DFT results

- Zr5AgIn4 [P4/mmm], Ge substituting for In (site 1 of 2), 1 in 16: SOGGA11 density of states within about 0.4 eV of the Fermi energy 0.676 states/eV per atom
- ZnGaBi [F-43m]: r²SCAN mean atomic volume 24.1 Å3/atom
- Hf2ZrNi4Si4 [C2/m], neutral vacancy on the Ni sublattice (VNi), supercell of 33 atoms: r²SCAN density of states within about 0.4 eV of the Fermi energy 0.366 states/eV per atom
- MnCuFeGe3 [Imma]: r²SCAN mean atomic volume 15.2 Å3/atom
- SrLaIr2Ge4 [Amm2]: r²SCAN density of states within about 0.2 eV of the Fermi energy 0.450 states/eV per atom
- La3AgAl3Ge2 [P-62m]: GGA-PBEsol C33 144.7 GPa, C44 69.13 GPa, VRH Poisson's ratio 0.290, longitudinal sound speed in the polycrystalline material 4.486 km s⁻¹, polycrystalline transverse sound velocity 2.440 km s⁻¹, Debye temperature from elastic constants 286.9 K
- RuFeP2 [Pmc21]: r²SCAN net magnetic moment μ 0.02 Bohr magnetons per atom
- PtPdNi2 [R3m], (11-20)-oriented surface, thickness t = 6.7 Å: GGA-PBEsol surface energy per unit area 2.18 J m⁻²
- AlOCl, neutral Cl vacancy in a sheet, 24-atom cell: HISS calculated highest occupied to lowest unoccupied eigenvalue gap 2.804 eV, net spin magnetisation per cell 1 μ_B, largest local magnetic moment (spin contribution) 0.142 μ_B
- Hf2NbMoC4 [R3m], (11-20) surface, 4.8 Å film: AM05 (remark: doubtful: it includes the strain energy of another functional's geometry) surface energy per unit area 3.51 J m⁻²
- Rb2NiAs2 [Cmcm], (100)-oriented surface, thickness t = 6.8 Å: HSE electron affinity 1.14 eV
- CoPtNi2 [I4/mmm], (100)-oriented surface, thickness t = 3.6 Å: PBEsol+SOC vacuum work function 5.17 eV
- SrCuGa2Al [I-4m2]: r²SCAN lattice parameter a 4.247 angstrom, length of lattice vector c 10.93 angstrom, calculated density 5.352 g cm⁻³, mean nearest-neighbour distance 2.703 angstrom, shortest nearest-neighbor distance 2.561 angstrom
- YAgS2 [P212121]: HSEsol calculated maximum gap around the Fermi energy 2.322 eV, calculated highest occupied to lowest unoccupied eigenvalue gap 2.322 eV
- Hf4GaGeC2 [P-6m2]: r2SCAN+rVV10 density of states within about 0.2 eV of the Fermi energy 0.321 states/eV per atom
- In3Au6BiSb2 [Cm]: SevenNet-l3i5 (machine-learned potential) G_H 10.15 GPa, Hill-averaged Young's modulus 29.08 GPa, maximum zone-centre vibrational frequency of the computational cell 130.7 cm^-1, alloy formation enthalpy from the R3m parent compounds InAu2Sb and InAu2Bi 0.187 meV atom⁻¹, VRH Poisson's ratio 0.432, longitudinal sound speed in the polycrystalline material 2.748 km s⁻¹